With r2SCAN+rVV10, we obtain for ordered Hg₀.₂Cd₀.₈Se (R3m) a mean Bader basin volume (Hg) of 27.1 Å³, a mean Bader basin volume (Cd) of 22.2 Å³ and a mean Bader basin volume (Se) of 33.8 Å³.

Calculations on Sc2Pt4GaSi (Amm2) with DFT (r2SCAN) yield a mean Bader basin volume (Sc) of 10.2 Å³, a mean Bader basin volume (Pt) of 21.6 Å³, a mean Bader basin volume (Ga) of 12.1 Å³ and a mean Bader basin volume (Si) of 10.7 Å³.

With DFT (r2SCAN), we obtain for C1 Ga1 Ta2 (R3m) a mean Bader basin volume (Ta) of 13.9 Å³, a mean Bader basin volume (Ga) of 18.1 Å³ and a mean Bader basin volume (C) of 10.7 Å³.

With DFT (r2SCAN), we obtain for Ni1 Si3 Sr1 (I4mm) a mean Bader basin volume (Sr) of 16.5 Å³, a mean Bader basin volume (Ni) of 15.6 Å³ and a mean Bader basin volume (Si) of 17.7 Å³.

Calculations on yttrium sesquiselenide (Y₂Se₃) (C2/c) with r2SCAN+rVV10 yield a mean Bader basin volume (Y) of 15.1 Å³ and a mean Bader basin volume (Se) of 37.2 Å³.

With DFT (r2SCAN), we obtain for Ag1 Mg2 Sr8 (C2/m) a mean Bader basin volume (Sr) of 31.9 Å³, a mean Bader basin volume (Mg) of 78.8 Å³ and a mean Bader basin volume (Ag) of 69.1 Å³.

With DFT (r2SCAN), we obtain for Li1 O9 P3 Sr1 (P1̄) a mean Bader basin volume (Li) of 3.4 Å³, a mean Bader basin volume (Sr) of 16.4 Å³, a mean Bader basin volume (P) of 2.9 Å³ and a mean Bader basin volume (O) of 16.3 Å³.

With r2SCAN+rVV10, we obtain for Ag5PTe6 (C2/m) a mean Bader basin volume (Ag) of 19.6 Å³, a mean Bader basin volume (P) of 18.6 Å³ and a mean Bader basin volume (Te) of 28.9 Å³.

Calculations on Ce2 Co1 S5 Ti1 (Cmc2₁) with DFT (r2SCAN) yield a mean Bader basin volume (Ce) of 19.4 Å³, a mean Bader basin volume (Co) of 11.9 Å³, a mean Bader basin volume (Ti) of 10.2 Å³ and a mean Bader basin volume (S) of 23.9 Å³.

With r2SCAN+rVV10, we obtain for Np1 Rb3 Se6 Y2 (C2/m) a mean Bader basin volume (Rb) of 28.3 Å³, a mean Bader basin volume (Y) of 15.5 Å³, a mean Bader basin volume (Np) of 22.3 Å³ and a mean Bader basin volume (Se) of 38.6 Å³.

Calculations on C₁₂H₁₄Br₂I₄N₂Pb (P2₁/c) with r2SCAN+rVV10 yield a mean Bader basin volume (N) of 13.6 Å³, a mean Bader basin volume (H) of 5.1 Å³, a mean Bader basin volume (Pb) of 26.4 Å³, a mean Bader basin volume (C) of 11.3 Å³, a mean Bader basin volume (I) of 53.1 Å³ and a mean Bader basin volume (Br) of 37.2 Å³.

With DFT (r2SCAN), we obtain for sulvanite-type copper tantalum selenide a mean Bader basin volume (Cu) of 15.0 Å³, a mean Bader basin volume (Ta) of 14.3 Å³ and a mean Bader basin volume (Se) of 30.7 Å³.